Calculated properties

compound  space group  method  result
SnP2Se6  R3  r2SCAN+rVV10  main component V_zz of the EFG tensor at Sn -1.02 ×10²¹ V/m²; tin electric field gradient (EFG) asymmetry parameter 0.00
YbZr2Ru3  P4/mmm, #123  r2SCAN meta-GGA  main component V_zz of the EFG tensor at Zr 0.42 ×10²¹ V/m²; zirconium electric field gradient (EFG) asymmetry parameter 0.25; modulus of the zirconium nuclear quadrupole coupling e²Qq/h 1.78 MHz; highest Zr NQR frequency 0.529 MHz
YCmO4  R-3m  r2SCAN meta-GGA  main component V_zz of the EFG tensor at Y -1.09 ×10²¹ V/m²; yttrium electric field gradient (EFG) asymmetry parameter 0.00
ThSiS  I4/mmm, #139  r2SCAN meta-GGA  main component V_zz of the EFG tensor at Th 6.24 ×10²¹ V/m²; thorium electric field gradient (EFG) asymmetry parameter 0.00; modulus of the thorium nuclear quadrupole coupling e²Qq/h 469 MHz; highest Th NQR frequency 141 MHz; main component V_zz of the EFG tensor at Si -7.47 ×10²¹ V/m²; silicon electric field gradient (EFG) asymmetry parameter 0.50
CoCr3P6Te2O24  P1, #1  r2SCAN+U  main component V_zz of the EFG tensor at Co 6.22 ×10²¹ V/m²; cobalt electric field gradient (EFG) asymmetry parameter 0.21; modulus of the cobalt nuclear quadrupole coupling e²Qq/h 63.1 MHz; highest Co NQR frequency 13.5 MHz
Rh6GaAl5  Cmmm, #65  r2SCAN meta-GGA  main component V_zz of the EFG tensor at Ga 0.04 ×10²¹ V/m²; gallium electric field gradient (EFG) asymmetry parameter 0.31; modulus of the gallium nuclear quadrupole coupling e²Qq/h 0.177 MHz; highest Ga NQR frequency 0.090 MHz
trogtalite (CoSe2)  -  r2SCAN meta-GGA  main component V_zz of the EFG tensor at Co -2.24 ×10²¹ V/m²; cobalt electric field gradient (EFG) asymmetry parameter 0.00; modulus of the cobalt nuclear quadrupole coupling e²Qq/h 22.7 MHz; highest Co NQR frequency 4.87 MHz; main component V_zz of the EFG tensor at Se 33.3 ×10²¹ V/m²; selenium electric field gradient (EFG) asymmetry parameter 0.00
RaCu3O4  Cmmm, #65  r2SCAN+U  main component V_zz of the EFG tensor at Ra -36.2 ×10²¹ V/m²; radium electric field gradient (EFG) asymmetry parameter 0.05; main component V_zz of the EFG tensor at O 7.38 ×10²¹ V/m²; oxygen electric field gradient (EFG) asymmetry parameter 0.81; modulus of the oxygen nuclear quadrupole coupling e²Qq/h 4.57 MHz; highest O NQR frequency 1.25 MHz
Ca2Cu3Ga5  Ibam  r2SCAN meta-GGA  main component V_zz of the EFG tensor at Ca 1.17 ×10²¹ V/m²; calcium electric field gradient (EFG) asymmetry parameter 0.18; modulus of the calcium nuclear quadrupole coupling e²Qq/h 1.15 MHz; highest Ca NQR frequency 0.246 MHz
Nb3V8Mo  P3m1  r2SCAN meta-GGA  main component V_zz of the EFG tensor at Mo 1.23 ×10²¹ V/m²; molybdenum electric field gradient (EFG) asymmetry parameter 0.00; modulus of the molybdenum nuclear quadrupole coupling e²Qq/h 0.653 MHz; highest Mo NQR frequency 0.196 MHz
C11H16BNO4  P21, #4  r2SCAN+rVV10  main component V_zz of the EFG tensor at B 3.09 ×10²¹ V/m²; boron electric field gradient (EFG) asymmetry parameter 0.40; modulus of the boron nuclear quadrupole coupling e²Qq/h 3.03 MHz; highest B NQR frequency 1.55 MHz; main component V_zz of the EFG tensor at N -3.07 ×10²¹ V/m²; nitrogen electric field gradient (EFG) asymmetry parameter 0.96
cobaltomenite (CoSeO3·2H2O)  -  r2SCAN+U  main component V_zz of the EFG tensor at Co 9.68 ×10²¹ V/m²; cobalt electric field gradient (EFG) asymmetry parameter 0.40; modulus of the cobalt nuclear quadrupole coupling e²Qq/h 98.3 MHz; highest Co NQR frequency 20.7 MHz; main component V_zz of the EFG tensor at Se -35.0 ×10²¹ V/m²; selenium electric field gradient (EFG) asymmetry parameter 0.09
Cs2KMo3F12  R-3m, #166  r2SCAN+U  main component V_zz of the EFG tensor at Cs -3.09 ×10²¹ V/m²; cesium electric field gradient (EFG) asymmetry parameter 0.00; modulus of the cesium nuclear quadrupole coupling e²Qq/h 0.256 MHz; highest Cs NQR frequency 0.055 MHz; main component V_zz of the EFG tensor at K 3.03 ×10²¹ V/m²; potassium electric field gradient (EFG) asymmetry parameter 0.00
K2RhF6  P-3m1, #164  r2SCAN meta-GGA  main component V_zz of the EFG tensor at K 0.072 ×10²¹ V/m²; potassium electric field gradient (EFG) asymmetry parameter 0.00; modulus of the potassium nuclear quadrupole coupling e²Qq/h 0.105 MHz; highest K NQR frequency 0.052 MHz; main component V_zz of the EFG tensor at Rh 22.4 ×10²¹ V/m²; rhodium electric field gradient (EFG) asymmetry parameter 0.00
MnNi5Zn2  I4/mmm, #139  r2SCAN meta-GGA  main component V_zz of the EFG tensor at Mn -0.59 ×10²¹ V/m²; manganese electric field gradient (EFG) asymmetry parameter 0.00; modulus of the manganese nuclear quadrupole coupling e²Qq/h 4.69 MHz; highest Mn NQR frequency 1.41 MHz; main component V_zz of the EFG tensor at Zn -1.31 ×10²¹ V/m²; zinc electric field gradient (EFG) asymmetry parameter 0.00
K2Pb3(CO3)3F2  P63/mmc, #194  r2SCAN+rVV10  main component V_zz of the EFG tensor at K -2.42 ×10²¹ V/m²; potassium electric field gradient (EFG) asymmetry parameter 0.00; modulus of the potassium nuclear quadrupole coupling e²Qq/h 3.53 MHz; highest K NQR frequency 1.77 MHz; main component V_zz of the EFG tensor at F 7.09 ×10²¹ V/m²; fluorine electric field gradient (EFG) asymmetry parameter 0.00
AgIr2F11  I4/mcm, #140  r2SCAN meta-GGA  main component V_zz of the EFG tensor at Ag 2.76 ×10²¹ V/m²; silver electric field gradient (EFG) asymmetry parameter 0.00
RbNaNpBr6  P-31c, #163  r2SCAN+U  main component V_zz of the EFG tensor at Rb -0.94 ×10²¹ V/m²; rubidium electric field gradient (EFG) asymmetry parameter 0.00; modulus of the rubidium nuclear quadrupole coupling e²Qq/h 3.03 MHz; highest Rb NQR frequency 1.51 MHz; main component V_zz of the EFG tensor at Na 0.102 ×10²¹ V/m²; sodium electric field gradient (EFG) asymmetry parameter 0.00
Sc2MgC  P63/mmc, #194  r2SCAN meta-GGA  main component V_zz of the EFG tensor at Sc 0.98 ×10²¹ V/m²; scandium electric field gradient (EFG) asymmetry parameter 0.00; modulus of the scandium nuclear quadrupole coupling e²Qq/h 5.23 MHz; highest Sc NQR frequency 1.12 MHz; main component V_zz of the EFG tensor at Mg -1.20 ×10²¹ V/m²; magnesium electric field gradient (EFG) asymmetry parameter 0.00
BaLaIn  P4/nmm  r2SCAN meta-GGA  main component V_zz of the EFG tensor at Ba -1.01 ×10²¹ V/m²; barium electric field gradient (EFG) asymmetry parameter 0.13; modulus of the barium nuclear quadrupole coupling e²Qq/h 5.74 MHz; highest Ba NQR frequency 2.88 MHz; main component V_zz of the EFG tensor at La 9.70 ×10²¹ V/m²; lanthanum electric field gradient (EFG) asymmetry parameter 0.00
SrCuMgF6  C2/c, #15  r2SCAN+U  main component V_zz of the EFG tensor at Sr -3.75 ×10²¹ V/m²; strontium electric field gradient (EFG) asymmetry parameter 0.71; modulus of the strontium nuclear quadrupole coupling e²Qq/h 27.7 MHz; highest Sr NQR frequency 4.42 MHz; main component V_zz of the EFG tensor at Cu 30.2 ×10²¹ V/m²; copper electric field gradient (EFG) asymmetry parameter 0.02
Pt2AuAl2  P4/mbm, #127  r2SCAN meta-GGA  main component V_zz of the EFG tensor at Al 2.46 ×10²¹ V/m²; aluminum electric field gradient (EFG) asymmetry parameter 0.90; modulus of the aluminum nuclear quadrupole coupling e²Qq/h 8.72 MHz; highest Al NQR frequency 2.34 MHz
BeSnAsP  I212121, #24  r2SCAN meta-GGA  main component V_zz of the EFG tensor at Be 0.125 ×10²¹ V/m²; beryllium electric field gradient (EFG) asymmetry parameter 0.16; modulus of the beryllium nuclear quadrupole coupling e²Qq/h 0.160 MHz; highest Be NQR frequency 0.080 MHz; main component V_zz of the EFG tensor at Sn -1.95 ×10²¹ V/m²; tin electric field gradient (EFG) asymmetry parameter 0.48
CuSnOS  P4/nmm, #129  r2SCAN+rVV10  main component V_zz of the EFG tensor at Cu -0.32 ×10²¹ V/m²; copper electric field gradient (EFG) asymmetry parameter 0.00; modulus of the copper nuclear quadrupole coupling e²Qq/h 1.71 MHz; highest Cu NQR frequency 0.857 MHz; main component V_zz of the EFG tensor at Sn -25.7 ×10²¹ V/m²; tin electric field gradient (EFG) asymmetry parameter 0.00